At the r2SCAN+U+rVV10 level, Mn2ZrF8·6H2O (space group C2/c) shows a total magnetic moment per atom of 0.00 μ_B/atom.
At the r2SCAN level, Ba2BiIrO6 (space group R-3) shows a volume per atom of 15.3 Å³/atom.
According to r2SCAN+U, PbCrO(BO3) (space group Pnma) has a ρ of 6.49 g/cm^3 and an energy above the lowest-energy combination of other phases of -28 meV/atom.
At the r2SCAN level, CuAsTe (space group Pbcn) shows a formation energy of -0.06 eV/atom.
According to r2SCAN, a (11-20)-oriented surface of Zr5CuSb3 (space group P63/mcm) has a workfunction of 4.01 eV.
According to r2SCAN, Mg2SiO4 (magnesium orthosilicate) (space group P-3m1) has an electronic contribution to the dielectric constant from r2SCAN of 2.71.
According to PBEsol+DMFT at 600 K with a fixed double counting, paramagnetic, Ca4Ni3C5 (space group C2/m) has a paramagnetic DMFT band gap of 0.0 eV, a m*/m_band (DMFT) of 1.15, a DMFT-calculated electronic heat capacity coefficient per f.u. of 7.2 mJ/(mol K²), an instantaneous local moment from dynamical mean-field theory of 1.023 μ_B and a long-time local moment from DMFT of 0.07 μ_B.
At the HSE06 level, Rb2AgVS4 (space group Fddd) shows a calculated smallest valence-to-conduction band separation at the same k-point of 2.48 eV and a bandgap calculated with spin–orbit coupling (SOC) of 2.36 eV.